When In10SbP3As6 (space group P1) (+1.5% shear strain between [001] and [100]) is calculated with GGA-PBEsol, the mean distance to the nearest neighbour is 2.596 Å, the shortest distance from In to its first shell of neighbours is 2.551 Å and the longest distance from In to its first shell of neighbours is 2.778 Å.

When Ni2HgSi (space group P4/mmm) (at 4 GPa) is calculated with LDA, the density of states within about 0.2 eV of the Fermi level is 0.346 states/eV per atom and the mean Fermi velocity is 6.214 10⁵ m/s.

When ScIn2AlO6 (space group Cm) is calculated with GGA-PBE, the density is 5.391 g/cm³, the mean distance to the nearest neighbour is 1.997 Å, the lattice constant a is 11.70 Å, the lattice constant b is 3.189 Å, the lattice constant c is 6.821 Å and the β of the conventional cell is 105.8 °.

We ran GGA-PBEsol on SrTl (space group Pm-3m) (remark: without LO-TO splitting) and found that its highest zone-center phonon is 92 cm-1.